DFT results

Formula; Symmetry; System; Functional; Remark; Result; experimental value
ordered Sn0.5Ge0.25Si0.25; P-4m2, #115; -0.5% uniaxial deformation along [110]; r2SCAN; -; V/N 27.9 A^3/atom; -
Si2N2O; Cmc21; +2.4% biaxial strain in the (010) plane; PBE; -; "directionally averaged hole effective mass (harmonic mean) 1.948 m_0; E_strain 12.73 meV per atom; ⟨σ∥⟩ (tension positive) 7.008 GPa"; -
ice VIII (H2O); -; ε_biax = +0.5% in the (001) plane; PBE+D3(BJ); -; theoretical energy gap 5.33 eV; unstrained H2O (ice, P63/mmc): optical gap = 7.4 eV (ultraviolet absorption edge)
CoNiSi4; R-3m, #166; -; WC; -; density of states within about 0.2 eV of the Fermi energy 0.172 states/eV per atom; -
Ta2Nb3MoC6; P3m1, #156; -3% biaxial strain in (11-20), no Poisson relaxation; PET-OMat-S (machine-learned potential); -; "E_strain 48.05 meV per atom; ⟨σ∥⟩ (tension positive) -24.63 GPa"; -
ordered In0.25Ga0.75Se0.75S0.25; P3m1, #156; -; PBE+D3(BJ); -; "elastic modulus C13 10.26 GPa; elastic modulus C33 37.84 GPa; elastic modulus C44 9.09 GPa"; -
Bi3InGa2N6; P3m1, #156; -; r2SCAN; -; V/N 16.5 A^3/atom; -
In2AlNAs2; P3m1, #156; pressurized to 4.5 GPa; optB88-vdW; -; V/N 21.6 A^3/atom; -
MgPbO2; P4mm; -; PBE+D3(BJ); -; electron effective mass m* 0.55 m_0; -
Ga3B3N5As; P3m1; -2.4% biaxial strain in the (0001) plane; PBE+D3(BJ); -; "a-axis lattice constant 2.734 Å; unit-cell edge length c 17.60 Å; D_calc 5.633 g/cm³; average nearest-neighbor distance 1.745 Å; shortest As–X distance (X in the first shell) 2.442 Å; longest As bond length in the first coordination shell 2.442 Å"; -
PtNi; P-3m1, #164; -; r2SCAN; -; total magnetic moment per atom 0.59 μ_B/atom; PtNi (disordered, Fm-3m): saturation moment per atom = 0.25 μB (disordered, vibrating sample magnetometer)
SnPtSe4; P2/m; -0.5% biaxial strain in the (100) plane; r2SCAN+D3(BJ); -; "longest Sn bond length in the first coordination shell 2.700 Å; strain component in the direction normal to (100) 0.715 %"; -
V2S2O11; C2/c; -; r2SCAN; -; total magnetic moment per atom 0.00 μ_B/atom; -
ordered Sc0.5Al0.5Fe2N; P-6m2, #187; -; MACE-MPA-0 (machine-learned potential); not the ground state; V/N 10.9 A^3/atom; -
KFeCr2O8; C2/m, #12; ε_biax = -2% in the (001) plane; PBE; doubtful; directionally averaged hole effective mass (harmonic mean) 2.717 m_0; -
Zr3Ag; Pm-3m, #221; ε_biax = -1% in the (001) plane; AM05; without LO-TO splitting; highest Γ-point phonon frequency 203 1/cm; -
cubic HfO2; Fm-3m, #225; pressurized to 9 GPa; GW (G₀W₀@PBEsol); -; theoretical energy gap 5.44 eV; HfO2 (phase not stated): band gap = 5.6 eV (approximate, gate dielectric)
GdScO3; P3m1, #156; -; PBE; -; wavenumber of the lowest-lying optical phonon at the Brillouin zone centre (negative if imaginary) 130.8 1/cm; -
SrAl2HfO6; P4/mmm, #123; -; TPSS; -; theoretical energy gap 2.30 eV; -
Co4NiSi10; C2/m, #12; -0.8% uniaxial deformation along [001]; PET-OMat-S (machine-learned potential); -; V/N 12.8 A^3/atom; -
hexagonal GaP; -; +1.6% biaxial strain in (10-10), no Poisson relaxation; GLLB-SC; -; directionally averaged hole effective mass (harmonic mean) 0.264 m_0; unstrained GaP (zincblende, F-43m): hole mass = 0.5 m_e (300 K)
NdCr2Fe10; Immm, #71; -; PBE; -; "a-axis lattice constant 4.661 Å; length of lattice vector b 8.446 Å; unit-cell edge length c 8.523 Å"; -
NdLaBr4; -; 2D slab; PBEsol; -; "a-axis lattice constant 3.646 Å; length of lattice vector b 7.337 Å; average nearest-neighbor distance 3.101 Å; thickness between the outermost atoms 3.425 Å; shortest Br–X distance (X in the first shell) 3.101 Å; longest Br bond length in the first coordination shell 3.670 Å"; -
VSSe; -; 2D slab; LDA; -; total magnetic moment per atom 0.00 μ_B/atom; -